Calculated properties

crystal & space group & method & mean NN distance [Å] & lattice parameter a [Å] & mean bond length between the In site and its 4 nearest neighbours [Å] \\
\hline
trigonal In$_{4}$Se$_{3}$S & #156 & PBE+D3(BJ) & 2.624 & 3.986 & 2.664 \\